DFT results

[PBE] MnCdS2 [Cm, No. 8]: calculated energy gap = 1.22 eV; vs observed: Mn0.5Cd0.5S (alloy): optical gap 2.24 eV (powder, direct-gap plot, (αhν)^2, diffuse reflectance Tauc plot)
[PBEsol] Co2RhIr [R-3m, No. 166]: magnetic moment = 0.97 Bohr magnetons per atom
[PBEsol] SnHfO4 [P21/m, No. 11], under biaxial strain of -1% in the (010) plane: a = 5.382 Å, b-axis length = 3.473 Å, c lattice constant = 7.453 Å, theoretical density = 8.779 g/cm3, nearest-neighbor distance averaged over all atoms = 2.039 Å, min. Hf–1NN distance = 2.024 Å
[PBE] LiAu2Sb2 [I4/mmm], at 2 GPa (remark: doubtful): a = 4.345 Å, c lattice constant = 12.83 Å, theoretical density = 8.832 g/cm3, min. Au–1NN distance = 2.802 Å, maximum first-shell Au–neighbour separation r_max = 2.802 Å, volume change = -5.838 %